First-principles data

At the LDA level, zinc blende ZnS with Cd on 33.3% of the cation sites (stress-free, one quasi-random Zn32Cd16S48 cell) (remark: not checked against measurements) shows an a-axis length of 5.446 Å.
At the HSE06 level, La/F co-substituted polar orthorhombic Hf0.5Zr0.5O2, La at 12.5% of the cation sublattice and F at 6.25% of the anion sublattice (σ = 0, single SQS configuration, Hf14Zr14La4O60F4) (remark: not checked against measurements) shows an a-axis length of 5.343 Å, a b lattice parameter of 5.129 Å and a c of 5.176 Å.
According to r2SCAN+rVV10, Ca-doped polar orthorhombic ZrO2 (Pca2₁) with Ca on 6.25% of cation sites and charge-compensating vacancies on 3.12% of O sites ((001) epitaxial film, +2% biaxial strain, alloy modeled by one Zr30Ca2O62 SQS) (remark: not checked against measurements; the polar phase is strongly distorted) has an a-axis length of 5.325 Å, a b lattice parameter of 5.193 Å and a c of 5.075 Å.
According to PBEsol, sphalerite-type ZnO with Na and Ga occupying 8.33% and 8.33% of the cation sublattice, respectively (σ = 0, single SQS configuration, Zn40Na4Ga4O48) (remark: not checked against measurements) has an a-axis length of 4.576 Å.
At the r²SCAN level, polar orthorhombic (Pca21) HfO2 with Mg on 3.12% of the cation sites and Ta on 6.25% of the cation sites (stress-free, one quasi-random Hf29Ta2MgO64 cell) (remark: not checked against measurements) shows an a-axis length of 5.241 Å, a b lattice parameter of 5.016 Å and a c of 5.051 Å.
At the r²SCAN level, wurtzite-structure Zn0.67Mg0.33O with 8.33% cation-site occupancy by gallium and 4.17% charge-compensating metal-site vacancies (σ = 0, single SQS configuration, Zn26Mg16Ga4O48) (remark: not checked against measurements) shows an a-axis length of 3.251 Å and a c of 5.115 Å.
According to PBEsol, wurtzite-structure Zn0.67Mg0.33O with 8.33% cation-site occupancy by scandium and 4.17% charge-compensating metal-site vacancies (σ = 0, single SQS configuration, Zn26Mg16Sc4O48) (remark: not checked against measurements) has an a-axis length of 3.299 Å and a c of 5.020 Å.
According to PBEsol, BaTiO3 (perovskite, 8 f.u. cell, 4 Nd in place of Ba, 4 Al in place of Ti) (single quasirandom supercell relaxed to zero stress, Cc, pseudocubic axes ordered a ≤ b ≤ c) (remark: not checked against measurements) has a unit-cell dimension a of 3.863 Å, a b-axis lattice constant of 3.863 Å, a lattice constant c of 3.871 Å, a volume per f.u. of 57.77 Å3, an average bond angle at anions shared by neighboring octahedra of 169.4 degrees and a maximum absolute deviation of the lattice angles α, β, γ from 90° of 0.2 degrees.
At the r²SCAN level, AlN:Y (33.3 cat%), layered hexagonal structure with the layers fixed flat (epitaxially strained to the (0001) plane of the wurtzite phase at -3% biaxial strain, single Al32Y16N48 SQS) (remark: not checked against measurements) shows an a-axis length of 3.250 Å and a c of 5.764 Å.
According to r²SCAN, layered hexagonal phase of GaN containing magnesium at 8.33% and hafnium at 8.33% of the cation sites, constrained to stay flat (epitaxially strained to the (0001) plane of the wurtzite phase at -2% biaxial strain, single Ga40Mg4Hf4N48 SQS) (remark: not checked against measurements) has an a-axis length of 3.171 Å and a c of 5.264 Å.
At the PBEsol level, Pca2₁ HfO2:N (3.12% anion-site substitution, 1.56% of O sites vacant for charge compensation) ((001) film under 0% biaxial epitaxial strain, Hf32O61N2 cell) (remark: not checked against measurements) shows an a-axis length of 5.224 Å, a b lattice parameter of 5.020 Å and a c of 5.060 Å.
According to r²SCAN, rock salt Al0.75Sc0.25N with Zn on 8.33% of the cation sites and Hf on 8.33% of the cation sites (stress-free, one quasi-random Al28Sc12Hf4Zn4N48 cell) (remark: not checked against measurements) has an a-axis length of 4.251 Å.
At the r²SCAN level, ZB AlN:Ti,C (8.33% of cations replaced by Ti, 8.33% of anions by C) (σ = 0, single SQS configuration, Al44Ti4C4N44) (remark: not checked against measurements) shows an a-axis length of 4.405 Å.
According to HSE06, wurtzite ZnS doped with 41.7% Cd on the cation sites (σ = 0, single SQS configuration, Zn28Cd20S48) (remark: not checked against measurements) has an a-axis length of 3.971 Å and a c of 6.484 Å.
At the LDA level, rocksalt-structured GaN with 12.5% of its cation sites taken by Be and 12.5% by Sn (σ = 0, single SQS configuration, Ga36Be6Sn6N48) (remark: not checked against measurements) shows an a-axis length of 4.245 Å.
At the r2SCAN+rVV10 level, 8-formula-unit perovskite CaTiO3 cell containing 2 K substituted for Ca and 1 vacant O site (min-energy config. found, stress = 0, SG Pm, axes apc ≤ bpc ≤ cpc) (remark: not checked against measurements) shows a unit-cell dimension a of 3.828 Å, a b-axis lattice constant of 3.833 Å, a lattice constant c of 3.842 Å and a volume per f.u. of 56.37 Å3.